* Ta4Nb [I4/m], (001) surface, 8.2 Å film: HISS work function 3.7 eV
* (100)-oriented tetragonal MnRbSe2 surface [I-4m2, No. 119], 3.9 Å film: HSE06 work function 4.8 eV
* (110)-oriented tetragonal AgMg2Ni surface [P4/mmm, No. 123], 15.2 Å film: r2SCAN work function 4.0 eV
* CuNb2Se6, S substituting for Se (site 2 of 3) in a sheet, 1 in 18: PBEsol (remark: doubtful) work function 5.1 eV
* (10-10)-oriented hexagonal MoSiTa surface [P-62m, No. 189], 11.9 Å film: r2SCAN+SOC work function 4.5 eV
* (10-11)-oriented rhombohedral In2NTi2 surface [R-3m, No. 166], 10.8 Å film: LDA work function 3.2 eV
* TaWMoSe6 [Cm], sheet, 1 layer: HSE06+D3(BJ) work function 5.5 eV
* (10-10)-oriented hexagonal BiCu3Sn2 surface [P63/mmc, No. 194], 7.3 Å film: HSE06 (remark: doubtful) work function 4.4 eV
* (110)-oriented tetragonal Ca2CuLa surface [P4mm, No. 99], 10.2 Å film: r2SCAN+SOC work function 2.8 eV
* (10-11)-oriented rhombohedral AlGa8Pd6 surface [R-3, No. 148], 11.7 Å film: r2SCAN work function 4.4 eV
* La2H5 [I41/amd], (110) surface, 9.7 Å film: r2SCAN work function 1.6 eV
* (110)-oriented orthorhombic AsCoMg surface [Pnma, No. 62], 5.0 Å film: PBEsol+SOC work function 4.1 eV
* (010)-oriented orthorhombic NaNiO2 surface [Pmmn, No. 59], 4.5 Å film: r2SCAN+rVV10 work function 4.1 eV
* Cu8Sb, (110)-oriented slab, about 11 Å thick, with Au for the outermost Cu: r2SCAN work function 5.4 eV
* (110)-oriented tetragonal AgRuScZr surface [P4mm, No. 99], 6.7 Å film: LDA work function 4.1 eV
* (10-11)-oriented rhombohedral SSc4 surface [R-3m, No. 166], 8.8 Å film: r2SCAN+rVV10 (remark: doubtful: the cells may differ in a second way, such as a distortion that only some of them made, so their differences needn't come from the stated change) work function 3.6 eV